Calculated properties

According to DFT (PBEsol), IrMg2O4 (P2/m, No. 10) (remark: doubtful) has a lowest zone-centre optic mode frequency (negative when imaginary) of 96.84 cm-1. According to vdW-DF-cx, P (R-3m, No. 166) ([0001] axis strained uniaxially by -1.2%) has a theoretical minimum direct energy gap of 3.091 eV. Experiment gives unstrained P (black phosphorus, Cmce) a band gap of 0.3 eV (direct). According to MS-PBEl, As3BiY4 (Cmmm, No. 65) has a density of states within about 0.2 eV of the Fermi energy of 0.108 states/eV per atom. At the DFT (PBEsol) level, C15 LaFe2 (Fd-3m) shows an atomic volume of 16.1 Å^3/atom. At the MS2 level, C3MoTaTi (P3m1, No. 156) (P = 4 GPa) shows a density of states within about 0.2 eV of the Fermi energy of 0.390 states/eV per atom. According to r2SCAN+D3(BJ), Al6As5P (R3, No. 146) has a theoretical minimum direct energy gap of 2.375 eV. According to r2SCAN meta-GGA, AlCr (Fd-3m, No. 227) has a cell parameter a of 6.039 Å, a volumetric mass density of 4.763 g/cm³ and an average nearest-neighbor distance ⟨d_NN⟩ of 2.615 Å. At the SevenNet-0 (machine-learned potential) level, Bi4Cd5Sr (P-3m1, No. 164) ([11-20] axis strained uniaxially by +0.5%) (remark: doubtful: the cells may differ in a second way, such as a distortion that only some of them made, so their differences needn't come from the stated change) shows an E_strained − E_unstrained of -0.393 meV per atom and a tension-positive uniaxial stress of -0.035 GPa.